DFT results

Task: estimate the DFT (LDA) result for LaPdSb (F-43m).
Answer: effective mass of electrons 0.41 m_e

Task: estimate the DFT-PBEsol result for NaAuCdSiS2Se2 (P1).
Answer: effective mass of electrons 0.29 m_e

Q: What does TASK give for NaPt2Te3 (R-3m)?
A: The effective mass of electrons is 0.28 m_e.

Task: estimate the r²SCAN+D3(BJ) result for CaTaNO2 (I4/mcm).
Answer: effective mass of electrons 0.37 m_e